First-principles data

| compound | space group | functional | bulk modulus K [GPa] | observed |
|---|---|---|---|---|
| orthorhombic Mn₂Pt₅Ge | Cmmm | r2SCAN | 204 | - |
| orthorhombic Cs₂BiSb₂ | Fmmm | r2SCAN+rVV10 | 10 | - |
| Cu2MgSnSe4 | I-42m | r2SCAN+rVV10 | 62 | - |
| Cr5Si3 | I4/mcm | r2SCAN | 139 | - |
| K3Zn2F7 | I4/mmm | r2SCAN | 63 | - |
| hexagonal MgNi₃Si₂ | P6₃/mmc | r2SCAN | 136 | - |
| Ba4BiAsO | I4mm | r2SCAN+rVV10 | 37 | - |
| hexagonal Ti₂SiN | P6₃/mmc | r2SCAN | 193 | - |
| Sr3SiO5 | I4/mcm | r2SCAN | 95 | - |
| tetragonal Pr₂InGe₂ | P4/mbm | r2SCAN | 66 | - |
| cubic Ti₇TaN₈ | Fm3̄m | r2SCAN | 302 | - |
| orthorhombic Mg₃Te₂Se | Cmc2₁ | r2SCAN+rVV10 | 42 | - |
| cubic Cd₂Zn | Fm3̄m | r2SCAN | 56 | - |
| tetragonal Hf₂GaSb₃ | P4̄m2 | r2SCAN | 101 | - |
| triclinic Zr₁₅VO₃₂ | P1 | r2SCAN+U | 202 | - |
| tetragonal Li₇O₂Br₂Cl | I4/mmm | r2SCAN | 39 | - |
| rhombohedral Sc₂VRe₃ | R3̄m | r2SCAN | 209 | - |
| cubic NiIrP | F4̄3m | r2SCAN | 251 | - |
| orthorhombic Cu₆InGe | Pmm2 | PBEsol | 139 | - |
| monoclinic PrMoO₄ | C2/c | r2SCAN | 136 | - |
| hexagonal La₅Pb₃ | P6₃/mcm | r2SCAN | 46 | - |
| rock-salt HfN | - | r2SCAN | 284 | bulk modulus = 306 GPa (rock salt, from single-crystal elastic constants) |
| orthorhombic CsCuO₂ | Cmcm | r2SCAN | 35 | - |
| K2(SeH)Br | P21/m | r2SCAN+rVV10 | 16 | - |
| LuGaO3 | P63cm | r2SCAN+rVV10 | 189 | - |
| Sr8Sb5Cl | I-4 | r2SCAN+rVV10 | 34 | - |
| tetragonal Fe₅AlSi₄ | P4/mmm | PBEsol | 245 | - |
| orthorhombic SrCaRu₂O₆ | Pmc2₁ | r2SCAN | 191 | - |
| rhombohedral ScZr₄Te₈ | R3̄m | r2SCAN | 44 | - |
| rhombohedral Sr₃Al₂O₆ | R3 | r2SCAN | 93 | - |
| MnAl6 | Cmcm | LDA | 114 | - |
| monoclinic Zr₈C₃N₂ | C2/m | r2SCAN | 161 | - |